DFT results

Compound & Case & Method & Remark & Binding energy of O relative to a free O atom (positive if bound), charge state -1 before and after binding [eV] & Energy gained on binding a free oxygen atom when the Fermi level lies at the valence band maximum of silicon [eV] & O binding energy with respect to the isolated atom, Fermi energy at the centre of the Si band gap (positive if binding is favourable) [eV] & Energy gained on binding a free oxygen atom when the Fermi level lies at the conduction band minimum of silicon [eV] \\
\hline
Si dangling bond (backed by three O) with added O near the interface of SiO2 on Si(001) & at a depth of 3.1 Å in amorphous SiO$_2$ from interface 1 & DFT (r2SCAN) & one site in one model; the site was built around H, so may be tight; a lower structure may be missing; the defect moves or rebonds away from this site; not checked against measurements & 7.76 & 6.46 & 6.84 & 7.22 \\